DFT results

- MgIn₂SnO₆ (space group Ibca, No. 73): HSE06 calculated smallest direct band-gap energy E_g,dir 3.19 eV, mass density 6.34 g/cm³, E_hull (compound itself excluded from the hull) 13 meV per atom
- chalcopyrite CuAlTe₂: r2SCAN total magnetic moment per atom 0.00 μB/atom
- Rb3Zn4As4Br (space group P4/mmm), (104) surface: r2SCAN surface energy 0.36 J m⁻²
- Ag2Sn (space group P-3m1): r2SCAN+rVV10 total magnetic moment per atom 0.00 μB/atom